Computed values

1. Y₂ScIn₃AlGaN₈ [Cm]: DFT (LDA) (remark: doubtful: the cell and its end members may not have kept one structure) mixing enthalpy with respect to Cm Y₃In₃AlGaN₈ and Cm Sc₃In₃AlGaN₈ 21.92 meV atom⁻¹